DFT results

formula  space group  theory  result
K3MnN3  C2/m, no. 12  DFT (r2SCAN)  enthalpy of formation -0.31 eV/atom
Mn2(SeO3)(SeO4)  R3, no. 146  r2SCAN+U+rVV10  calculated min. direct gap 3.38 eV
Mn3Rh  Immm  DFT (r2SCAN)  net spin moment 0.00 μB per atom
CsCuS  P63/mmc, no. 194  r2SCAN+rVV10  enthalpy of formation -0.82 eV/atom